Simulation summary

- HeLu12N6 (P-6m2, No. 187): r2SCAN meta-GGA (remark: the magnetic order is undecided) magnetic moment 0.13 μB/atom
- LiTiSiO4 (Cmcm, No. 63): HSE06 hybrid DFT magnetic moment 0.00 μB/atom
- CsSr3Nb8O16 (P21/m): r2SCAN meta-GGA magnetic moment 0.00 μB/atom
- TiTaVCo3Sn2Bi (Cm): DFT (PBEsol) magnetic moment 0.00 μB/atom